Simulation summary

Formula  Space group  System  Method  Electron affinity [eV]
monoclinic LiMn2O4  #12  (100) face, Mn2O4 termination above Li, from the bulk band edges  HSE06  5.2
rhombohedral BiZn2SbO6  #146  (11-20) face, O termination above 2 O and BiZn2Sb, from the bulk band edges  r2SCAN  3.9
rhombohedral HgGa4Sb4Te  #160  (11-20) face, HgGa4Sb4Te termination above HgGa4Sb4Te, from the bulk band edges  r2SCAN+rVV10  4.5
CaHfS3  Pnma  (100) surface, ending in 2 S over Ca, from the bulk band edges  HSE06  4.3
half-Heusler TiRhSb  #216  (111) face, Sb termination above Rh, from the bulk band edges  HSE06  3.5
In4Se3  Pnnm  (100) surface, ending in In over In and InSe, from the bulk band edges  HSE06  3.8
Ca2CrSbO6  P21/c  (001) surface, ending in Ca2O2 over 2 O, from the bulk band edges  HSE06  1.1
monoclinic Bi2AsS2  #12  (20-1) face, Bi termination above S, from the bulk band edges  r2SCAN+rVV10  3.7
orthorhombic perovskite YbCrO3  -  (100) face, 2 O termination above Yb, from the bulk band edges  r2SCAN  4.8
trirutile MgSb2O6  -  (101) face, half a layer of O termination above half a layer of Mg, half a layer of O and O, from the bulk band edges  r2SCAN  5.5
hexagonal Ba3Ta6Si4O26  #189  (0001) face, 6 O termination above 3 Ta, from the bulk band edges  r2SCAN  4.7
Rb2NaMnO4  P21/m  (100) surface, ending in Na over 2 O, from the bulk band edges  HSE06  1.0